Crystal	Symmetry	Theory	Mixing energy relative to GaN and GaAs in the P63mc structure [meV/atom]
Ga8As7N	P3m1	PET-OMat-S (machine-learned potential)	84.49
Ga2AsN	Cm	hybrid DFT (HSE06)	205.9